[HSE06] Ga dangling bond with three N back-bonds and added SH near the Si₃N₄ interface on the polar faces of GaN, in the GaN, 0.6 Å away from interface 1 with Si₃N₄, gallium face (0001) (remark: one site in one model; the site was built around H, so may be tight; a lower structure may be missing; not checked against measurements): passivation reaction energy (negative if exothermic) exchanging atoms with orthorhombic S8 and H2 molecules (Fermi level at mid-gap of GaN) = 0.97 eV, passivation reaction energy (negative if exothermic) from H2S, releasing 1/2 H2 (Fermi level at mid-gap of GaN) = 1.40 eV